{"formula": "AsIn3Se6", "sg": "#2", "case": "interstitial Se (Se_i), growth conditions giving the lowest defect formation energy", "xc": "r2SCAN+rVV10 with HSE06 band edges", "formation energy with Fermi level in mid gap [eV]": 0.83}
{"formula": "Ga2Se2Te", "sg": "#109", "case": "Te-on-Se antisite (Te_Se), growth conditions giving the lowest defect formation energy", "xc": "r2SCAN+rVV10 with HSE06 band edges", "formation energy with Fermi level in mid gap [eV]": 0.14}
{"formula": "Hg2Te3Zn", "sg": "#9", "case": "Hg monovacancy (V_Hg), 4a position (0, 0.08, 0), optimal growth conditions for forming this defect", "xc": "r2SCAN+rVV10 with HSE06 band edges", "remark": "further charges may be stable", "formation energy with Fermi level in mid gap [eV]": 0.93}
{"formula": "1T-HfS2", "case": "Al replacing Hf (Al_Hf), growth conditions giving the lowest defect formation energy", "xc": "r2SCAN+rVV10 with HSE06 band edges", "remark": "further charges may be stable", "formation energy with Fermi level in mid gap [eV]": 0.79}